DFT results

Crystal; Space group; System; lab value; Theory; Bulk modulus [GPa]
Fe3Au8; C2/m, #12; at the lattice parameters of Fe3Pd8; -; SevenNet-l3i5 (machine-learned potential); 320
Ti2Au3; Cmcm, #63; -; -; PET-OMat-S (machine-learned potential); 140
NiAs-type BaO; P63/mmc; -; BaO (rock salt, Fm-3m): bulk modulus 73.97 GPa (296 K, adiabatic, Hill average of single-crystal constants, ultrasonic pulse); BEEF-vdW; 65
MgHg2ZnSe4; Ama2, #40; -; -; MACE-MPA-0 (machine-learned potential); 43